monoclinic YAlSe<sub>3</sub> in Pm by HSE06, with r²SCAN's spin-orbit correction -> theoretical absorber band gap in the cell 2.37 eV
rhombohedral Ba<sub>2</sub>PCl in R-3m by HSE06, with r²SCAN's spin-orbit correction -> theoretical absorber band gap in the cell 1.93 eV
ScInS3 in Cmc21 by HSE06, with r²SCAN's spin-orbit correction -> theoretical absorber band gap in the cell 2.61 eV
orthorhombic LiPbCl<sub>3</sub> in Cmcm, light: lamp, lifetime: 1, gap: HSE06, bands: semilocal by HSE06, with r²SCAN's spin-orbit correction -> theoretical absorber band gap in the cell 4.11 eV
LaGaSe2 in R-3m, light: 405, lifetime: 1, gap: HSE06, bands: semilocal by HSE06, with r²SCAN's spin-orbit correction -> theoretical absorber band gap in the cell 1.38 eV
half-Heusler TiPdSn by HSE06, with r²SCAN's spin-orbit correction -> theoretical absorber band gap in the cell 0.71 eV
monoclinic Rb<sub>2</sub>Ge<sub>2</sub>S<sub>5</sub> in C2/c by HSE06, with r²SCAN's spin-orbit correction -> theoretical absorber band gap in the cell 3.58 eV
cubic IrAsTe in P2<sub>1</sub>3 by HSE06, with r²SCAN's spin-orbit correction -> theoretical absorber band gap in the cell 1.43 eV